Crystal	Symmetry	Theory	Remark	Result
Pb2FeO2F2	No. 139	HSE06	-	elastic constant C44 26.14 GPa; largest spin moment on one atom 3.596 μB; Poisson's ratio (Hill average) 0.347; longitudinal speed of sound in a polycrystal 4.198 km/s; transverse speed of sound in a polycrystal 2.031 km/s; elastic Debye temperature 271.5 K
Y3Ru2Au intermetallic	No. 123	HSE06	-	elastic constant C44 45.73 GPa; Poisson's ratio (Hill average) 0.313; longitudinal speed of sound in a polycrystal 4.343 km/s; transverse speed of sound in a polycrystal 2.266 km/s; elastic Debye temperature 275.3 K
Zn6TiO8 (zinc titanium oxide)	No. 225	PBEsol	-	elastic constant C44 67.40 GPa; Poisson's ratio (Hill average) 0.344; longitudinal speed of sound in a polycrystal 6.206 km/s; transverse speed of sound in a polycrystal 3.024 km/s; elastic Debye temperature 464.2 K
Ba2CrSbSO5	No. 107	SevenNet-0 (machine-learned potential)	-	elastic constant C44 53.86 GPa; Poisson's ratio (Hill average) 0.276; longitudinal speed of sound in a polycrystal 5.646 km/s; transverse speed of sound in a polycrystal 3.140 km/s; elastic Debye temperature 419.3 K
Sn2Ge9Pb	No. 156	SevenNet-0 (machine-learned potential)	-	elastic constant C44 10.81 GPa; Poisson's ratio (Hill average) 0.377; longitudinal speed of sound in a polycrystal 3.186 km/s; transverse speed of sound in a polycrystal 1.414 km/s; elastic Debye temperature 157.3 K
MgCuP	F-43m	PBEsol+D3(BJ)	-	elastic constant C44 49.86 GPa; Poisson's ratio (Hill average) 0.293; longitudinal speed of sound in a polycrystal 6.133 km/s; transverse speed of sound in a polycrystal 3.320 km/s; elastic Debye temperature 443.5 K
NaRbSeO4	No. 82	SevenNet-0 (machine-learned potential)	-	elastic constant C44 5.55 GPa; Poisson's ratio (Hill average) 0.369; longitudinal speed of sound in a polycrystal 3.394 km/s; transverse speed of sound in a polycrystal 1.546 km/s; elastic Debye temperature 183.7 K
SnAs2Te4	No. 166	rVV10	-	elastic constant C44 32.71 GPa; Poisson's ratio (Hill average) 0.248
IrTaO4 (iridium tantalum oxide)	No. 109	SevenNet-l3i5 (machine-learned potential)	-	elastic constant C44 68.02 GPa; Poisson's ratio (Hill average) 0.368; longitudinal speed of sound in a polycrystal 5.764 km/s; transverse speed of sound in a polycrystal 2.631 km/s; elastic Debye temperature 389.1 K
MnMg3Se4 (manganese magnesium selenide)	No. 111	PBEsol	-	elastic constant C44 20.75 GPa; highest zone-centre vibration of the computed cell 323.3 cm⁻¹; largest spin moment on one atom 4.241 μB; Poisson's ratio (Hill average) 0.368; longitudinal speed of sound in a polycrystal 4.365 km/s; transverse speed of sound in a polycrystal 1.997 km/s
SnB2TiS6	No. 148	SevenNet-l3i5 (machine-learned potential)	-	elastic constant C44 14.57 GPa; Poisson's ratio (Hill average) 0.304; longitudinal speed of sound in a polycrystal 4.737 km/s; transverse speed of sound in a polycrystal 2.515 km/s; elastic Debye temperature 306.9 K
YZrCu2Ga2 intermetallic	No. 187	PET-MAD-S 1.6 (machine-learned potential)	-	elastic constant C44 62.47 GPa; Poisson's ratio (Hill average) 0.242; longitudinal speed of sound in a polycrystal 4.981 km/s; transverse speed of sound in a polycrystal 2.905 km/s; elastic Debye temperature 367.1 K
chalcopyrite MgSnAs2	-	PET-OMAD-S (machine-learned potential)	-	elastic constant C44 28.57 GPa; Poisson's ratio (Hill average) 0.317; longitudinal speed of sound in a polycrystal 4.154 km/s; transverse speed of sound in a polycrystal 2.152 km/s; elastic Debye temperature 237.4 K
ordered Ga0.2Al0.8P	No. 82	GFN1-xTB (tight binding)	-	elastic constant C44 47.32 GPa; Poisson's ratio (Hill average) 0.262; Vickers hardness (empirical estimate) 5.570 GPa; longitudinal speed of sound in a polycrystal 6.691 km/s; transverse speed of sound in a polycrystal 3.801 km/s; elastic Debye temperature 451.6 K
AlB2 (aluminum boride)	No. 191	PET-OMAD-S (machine-learned potential)	-	elastic constant C44 26.82 GPa; highest zone-centre vibration of the computed cell 937.7 cm⁻¹; Poisson's ratio (Hill average) 0.262; longitudinal speed of sound in a polycrystal 10.11 km/s; transverse speed of sound in a polycrystal 5.740 km/s; elastic Debye temperature 932.6 K
Ga3BN2P2	No. 115	MACE-MPA-0 (machine-learned potential)	-	elastic constant C44 66.69 GPa; Poisson's ratio (Hill average) 0.265; Vickers hardness (empirical estimate) 7.813 GPa; longitudinal speed of sound in a polycrystal 5.899 km/s; transverse speed of sound in a polycrystal 3.335 km/s; elastic Debye temperature 460.1 K
LiZn2AlSe4 (lithium zinc aluminum selenide)	No. 121	MACE-MPA-0 (machine-learned potential)	-	elastic constant C44 33.50 GPa; Poisson's ratio (Hill average) 0.292; longitudinal speed of sound in a polycrystal 4.332 km/s; transverse speed of sound in a polycrystal 2.346 km/s; elastic Debye temperature 271.9 K
Zn2Ga2O5	R3m	MACE-MPA-0+D3(BJ) (machine-learned potential)	-	elastic constant C44 49.68 GPa; Poisson's ratio (Hill average) 0.368; longitudinal speed of sound in a polycrystal 6.282 km/s; transverse speed of sound in a polycrystal 2.872 km/s; elastic Debye temperature 430.6 K
NbSi4C5	I-4m2	PET-OMAD-S (machine-learned potential)	-	elastic constant C44 70.40 GPa; Poisson's ratio (Hill average) 0.306; longitudinal speed of sound in a polycrystal 9.091 km/s; transverse speed of sound in a polycrystal 4.810 km/s; elastic Debye temperature 718.1 K
Sc2SbSe	R-3m	PET-OMat-S (machine-learned potential)	-	elastic constant C44 54.89 GPa; Poisson's ratio (Hill average) 0.282; longitudinal speed of sound in a polycrystal 4.833 km/s; transverse speed of sound in a polycrystal 2.664 km/s; elastic Debye temperature 310.9 K
CoRh7 intermetallic	No. 225	HSE06	not the ground state	elastic constant C44 189.6 GPa; largest spin moment on one atom 2.515 μB; Poisson's ratio (Hill average) 0.256; longitudinal speed of sound in a polycrystal 6.230 km/s; transverse speed of sound in a polycrystal 3.569 km/s; elastic Debye temperature 496.3 K
ZrRuAu2	P4/mmm	PET-OMat-S (machine-learned potential)	-	elastic constant C44 97.78 GPa; Poisson's ratio (Hill average) 0.323; longitudinal speed of sound in a polycrystal 4.382 km/s; transverse speed of sound in a polycrystal 2.241 km/s; elastic Debye temperature 289.8 K
Ag2GaScS4 (silver gallium scandium sulfide)	No. 82	PET-OMAD-S (machine-learned potential)	-	elastic constant C44 15.35 GPa; Poisson's ratio (Hill average) 0.403; longitudinal speed of sound in a polycrystal 4.423 km/s; transverse speed of sound in a polycrystal 1.783 km/s; elastic Debye temperature 214.3 K
BeCd3SeTe3	No. 156	PET-OMAD-S+D3(BJ) (machine-learned potential)	-	elastic constant C44 13.47 GPa; Poisson's ratio (Hill average) 0.356; longitudinal speed of sound in a polycrystal 3.471 km/s; transverse speed of sound in a polycrystal 1.640 km/s; elastic Debye temperature 179.9 K